| Compound | Symmetry | System | Functional | Result |
|---|---|---|---|---|
| tetragonal CoMn | P4/mmm | - | r2SCAN+SOC | net magnetization 0.54 μ_B/atom |
| cubic HfMnAuRh | F-43m | - | WC | net magnetization 1.09 μ_B/atom |
| HfNb2Si3Ge3 | C2 | - | rev-vdW-DF2 | DOS near E_F (about ±0.2 eV) 0.242 states/eV per atom |
| orthorhombic C2N2Te2Se | Pnma | at 1 GPa | HSE06+D3(BJ) | calculated E_g (direct) 1.914 eV; harmonic mean of the directional hole effective masses 0.667 m₀ |